LDA gives tetragonal Co4Ga3Sn in P4/mmm a D(E) averaged from about 0.2 eV below to about 0.2 eV above E_F of 0.634 states/eV per atom.
HSE06 predicts that CaLaY2Te4 in P2/m has a D(E) averaged from about 0.2 eV below to about 0.2 eV above E_F of 0.447 states/eV per atom.
PBEsol gives tetragonal CaLiGa3 in I-4m2 a D(E) averaged from about 0.2 eV below to about 0.2 eV above E_F of 0.355 states/eV per atom, a Hill shear modulus of 34.34 GPa, a Hill Young's modulus E_H of 84.27 GPa, a c11 of 96.21 GPa, a c12 of 18.30 GPa and a c13 of 35.06 GPa.
PBEsol gives tetragonal WTa5Al2 in P-4m2 a D(E) averaged from about 0.2 eV below to about 0.2 eV above E_F of 1.299 states/eV per atom.
BEEF-vdW gives LaAu2Si2 in P4/nmm a D(E) averaged from about 0.2 eV below to about 0.2 eV above E_F of 0.329 states/eV per atom.
HSE06 gives WFe3Si2 in P4/mmm (at 12 GPa) a D(E) averaged from about 0.2 eV below to about 0.2 eV above E_F of 0.222 states/eV per atom.
LAK predicts that orthorhombic titanium monoselenide in Pnma (-3.6% (001) biaxial strain) has a D(E) averaged from about 0.2 eV below to about 0.2 eV above E_F of 0.461 states/eV per atom.
r2SCAN+rVV10 gives monoclinic PtSeTe in C2/m a D(E) averaged from about 0.2 eV below to about 0.2 eV above E_F of 0.329 states/eV per atom, a Hill shear modulus of 31.33 GPa, a Hill Young's modulus E_H of 77.94 GPa, a VRH Poisson's ratio of 0.244, a polycrystalline P-wave velocity of 3.113 km s⁻¹ and an aggregate shear-wave velocity V_S of 1.812 km s⁻¹.
HSE06 gives hexagonal Y3Pd2In3 in P-62m (-2.4% (0001) biaxial strain, out-of-plane dimension fixed) a D(E) averaged from about 0.2 eV below to about 0.2 eV above E_F of 0.480 states/eV per atom, an E_strain of 16.49 meV per atom and an average in-plane stress (tensile positive) of -5.105 GPa.
BEEF-vdW predicts that tetragonal Nb5MnAu4 in P4/mmm has a D(E) averaged from about 0.2 eV below to about 0.2 eV above E_F of 0.953 states/eV per atom.
PBEsol gives hexagonal TaWN2 in P-6m2 (-3.6% (0001) biaxial strain, out-of-plane dimension fixed) a D(E) averaged from about 0.2 eV below to about 0.2 eV above E_F of 0.352 states/eV per atom, a ⟨v_F⟩ of 6.438 10⁵ m/s, an E_strain of 82.48 meV per atom and an average in-plane stress (tensile positive) of -38.42 GPa.
r2SCAN gives hexagonal BaPd3Ni2 in P6/mmm a D(E) averaged from about 0.2 eV below to about 0.2 eV above E_F of 1.139 states/eV per atom, a Hill shear modulus of 44.49 GPa, a Hill Young's modulus E_H of 118.3 GPa, a c11 of 154.2 GPa, a c12 of 82.14 GPa and a c13 of 95.23 GPa.
rev-vdW-DF2 predicts that Cu3BiS4 in P-43m has a D(E) averaged from about 0.2 eV below to about 0.2 eV above E_F of 0.617 states/eV per atom.
HISS predicts that orthorhombic Pt2Fe5Pd in Imm2 has a D(E) averaged from about 0.2 eV below to about 0.2 eV above E_F of 0.301 states/eV per atom, a spin polarisation in the vicinity of the Fermi level of -21.97 % and a largest atomic spin magnetic moment of 3.349 Bohr magnetons.
SG4 predicts that orthorhombic Ca2Zn4AlSn3 in C222 (remark: doubtful) has a D(E) averaged from about 0.2 eV below to about 0.2 eV above E_F of 0.235 states/eV per atom.
r2SCAN+rVV10 predicts that Co2FeNi6 in C2/m has a D(E) averaged from about 0.2 eV below to about 0.2 eV above E_F of 0.848 states/eV per atom, a spin polarisation in the vicinity of the Fermi level of -68.97 % and a largest atomic spin magnetic moment of 3.032 Bohr magnetons.